PtLaCa2Sr (P4/mmm)
functional: r2SCAN
principal EFG component Vzz at the Pt site: 39.8 ×10²¹ V/m²
asymmetry parameter η of the Pt EFG tensor: 0.00

Hf3Lu4O12 (P-1), Nb_Hf defect, Wyck. 1a, frac. coords. 0 0 0, most defect-favoring growth limit
functional: r2SCAN with HSE06 band edges
E_form at the VBM (q = +1): -3.70 eV
E_form at the VBM (q = 0): 0.46 eV
E_form at the VBM (q = -1): 5.47 eV
E_form at the VBM (q = -2): 10.81 eV
E_form at the VBM (q = -3): 16.19 eV

Zn15Au2Hf2 (R-3m), Mössbauer signal from 197Au nuclei
functional: r2SCAN
gold quadrupole splitting Δ: -0.41 mm/s
principal EFG component Vzz at the Au site: -3.82 ×10²¹ V/m²
asymmetry parameter η of the Au EFG tensor: 0.00

Ge3As2Te6 (R-3m), p-type carriers
functional: r2SCAN+SOC
remark: The undoped crystal's own electrons and holes change the coefficient by 10 μV/K or more up to 10¹⁸ per cm³ at 300 K, up to 10¹⁹ at 600 K and up to 10²⁰ at 900 K, and the second set's often at heavier doping and lower temperature too. Those values hang on the gap, and on giving electrons and holes the same relaxation time. r2SCAN usually makes a gap too narrow
600 K Seebeck coefficient when doped to 1e+18 carriers per cubic centimeter: 78 μV/K
600 K Seebeck coefficient when doped to 1e+19 carriers per cubic centimeter: 161 μV/K
600 K Seebeck coefficient when doped to 1e+20 carriers per cubic centimeter: 214 μV/K
600 K Seebeck coefficient when doped to 1e+21 carriers per cubic centimeter: 75 μV/K

Zn3La3Ca2 (Immm)
functional: r2SCAN
net spin moment: 0.00 μB per atom

HgIn2IBr (C2/m)
functional: r2SCAN+rVV10
principal EFG component Vzz at the Hg site: -5.48 ×10²¹ V/m²
asymmetry parameter η of the Hg EFG tensor: 0.41
Hg quadrupolar coupling constant CQ (absolute value): 51.3 MHz
highest NQR transition frequency for Hg: 26.4 MHz

LaIr4In6 (I-42m), 193Ir Mössbauer spectrum
functional: r2SCAN
iridium quadrupole splitting Δ: 3.12 mm/s
principal EFG component Vzz at the Ir site: 20.1 ×10²¹ V/m²
asymmetry parameter η of the Ir EFG tensor: 0.18

C10H10AuCl5N2 (Ibam)
functional: r2SCAN+rVV10
Au quadrupolar coupling constant CQ (absolute value): 24.0 MHz
highest NQR transition frequency for Au: 12.4 MHz

C20H10F2N2O2 (P-1), S on F's site, in equilibrium with the phases into which the crystal would decompose
functional: r2SCAN+rVV10 with HSE06 band edges
formation energy with the Fermi level at midgap: 0.38 eV

PtSrIO6 (P312)
functional: r2SCAN shifted to the HSE06 gap
long-wavelength limit of the optical refractive index n∞: 2.35
optical permittivity ε_opt: 5.52
n at 589 nm: 2.15
long-wavelength refractive-index anisotropy: 0.199
refractive-index anisotropy at 589 nm: 0.431
direct-transition absorption onset at α = 1 × 10⁴ cm⁻¹: 1.38 eV

Pt5Rh4Ni (Pmmm)
functional: r2SCAN+SOC
magnetocrystalline anisotropy K: 2.29 MJ/m³
E_MCA: 0.68 meV per magnetic atom

HgCsI (P-3m1)
functional: r2SCAN+rVV10
principal EFG component Vzz at the Hg site: -2.02 ×10²¹ V/m²
asymmetry parameter η of the Hg EFG tensor: 0.00

InxAl1−xP (x = 0.5625)/InxAl1−xP (x = 0.875), pseudomorphic on In0.5625Al0.4375P(110)
functional: HSE06+SOC
CBO (In0.875Al0.125P − In0.5625Al0.4375P): -0.240 eV

gadolinium zirconate (C2/m)
functional: r2SCAN+SOC
orbital moment μL of Gd for spins parallel to [0.10 0 1]: 0.015 μ_B
orbital magnetic moment of gadolinium with spins along the b axis: 0.015 μ_B

tin antimonide (I4mm)
functional: r2SCAN+rVV10
daylight transmittance of a 10 nm film: 12 %

Mg2IrAu (P4/mmm), 197Au Mössbauer spectrum
functional: r2SCAN
gold quadrupole splitting Δ: 2.74 mm/s
principal EFG component Vzz at the Au site: 25.8 ×10²¹ V/m²
asymmetry parameter η of the Au EFG tensor: 0.00

Hg2CeRbI8 (P-1)
functional: r2SCAN+U
principal EFG component Vzz at the Hg site: -30.8 ×10²¹ V/m²
asymmetry parameter η of the Hg EFG tensor: 0.87

IrCoSc2 (P4/mmm)
functional: r2SCAN
principal EFG component Vzz at the Ir site: -0.49 ×10²¹ V/m²
asymmetry parameter η of the Ir EFG tensor: 0.00
Ir quadrupolar coupling constant CQ (absolute value): 9.67 MHz
highest NQR transition frequency for Ir: 4.83 MHz

Ni8Co (I4/mmm)
functional: r2SCAN+SOC
magnetocrystalline anisotropy K: 0.58 MJ/m³
E_MCA: 0.038 meV per magnetic atom
μ₀H_K: 1.5 T
κ (magnetic hardness): 0.91
BH_max limit: 175 kJ/m³

InAu2La8 (C2/m)
functional: r2SCAN
principal EFG component Vzz at the Au site: -13.0 ×10²¹ V/m²
asymmetry parameter η of the Au EFG tensor: 0.80
Au quadrupolar coupling constant CQ (absolute value): 172 MHz
highest NQR transition frequency for Au: 94.9 MHz

yttrium calcium oxyborate (Cm), at T = 300 K
functional: r2SCAN
κ_lat (a axis): 1.8 W m⁻¹ K⁻¹
κph ∥ c: 2.4 W m⁻¹ K⁻¹
expt.: thermal conductivity = 3.01 W/(m K) (single crystal, along Z, 293 K, along dielectric axis Z), thermal conductivity = 2.6 W/(m K) (single crystal, along X, 293 K, along dielectric axis X)

Sr2LaFe3O9 (P-3m1)
functional: r2SCAN
paramagnetic Curie temperature θp: -172 K

Sr2LaNbO6 (P21/c), holes
functional: HSE06+SOC
remark: The holes are so heavy that they may hop rather than move in bands, which the calculation assumes
peak relaxation-time-normalized power factor at 600 K: 20 ×10¹⁰ W/(m K² s)
peak relaxation-time-normalized power factor at 900 K: 21 ×10¹⁰ W/(m K² s)

SnSrOTe (Pnma)
functional: r2SCAN+rVV10 and r2SCAN
polaron-renormalized hole effective mass: 0.95 m_0

CoFe8Zr3 (R3m)
functional: r2SCAN+SOC
magnetocrystalline anisotropy K: -0.56 MJ/m³
E_MCA: -0.066 meV per magnetic atom

NbO(AsO4) (P4/n), Pr on Nb's site, in the growth that favours it most
functional: r2SCAN with HSE06 band edges
formation energy with the Fermi level at midgap: 4.46 eV

RbVP2S7 (C2)
functional: r2SCAN+rVV10
RMS atomic displacement (P, a axis, 298 K): 0.099 angstrom
root-mean-square displacement of phosphorus atoms along b at 298 K: 0.106 angstrom
u_rms,∥c(P, 298 K): 0.123 angstrom
RMS atomic displacement (S, a axis, 298 K): 0.132 angstrom
root-mean-square displacement of sulfur atoms along b at 298 K: 0.133 angstrom
u_rms,∥c(S, 298 K): 0.140 angstrom

Sr3Pd7Pt2 (R-3m)
functional: r2SCAN
principal EFG component Vzz at the Pt site: -6.74 ×10²¹ V/m²
asymmetry parameter η of the Pt EFG tensor: 0.00

AuPdLa2 (P21/m)
functional: r2SCAN
Au quadrupolar coupling constant CQ (absolute value): 235 MHz
highest NQR transition frequency for Au: 117 MHz

CdHgS2 (Pna21)
functional: r2SCAN+rVV10
Hg root mean square displacement (1D RMSD) at 0 K: 0.048 angstrom
Cd root mean square displacement (1D RMSD) at 0 K: 0.048 angstrom
S root mean square displacement (1D RMSD) at 0 K: 0.054 angstrom

CaTiO3/LaAlxLu1−xO3 (x = 0.75), pseudomorphic on SrTiO3(001)
functional: a dielectric-dependent hybrid+SOC
VBO (CaTiO3 − LaAl0.75Lu0.25O3): 0.043 eV

CuBSeS (Cc), Mn_Cu defect, growth conditions giving the lowest defect formation energy
functional: r2SCAN with HSE06 band edges
E_form at the VBM (q = +1): 0.56 eV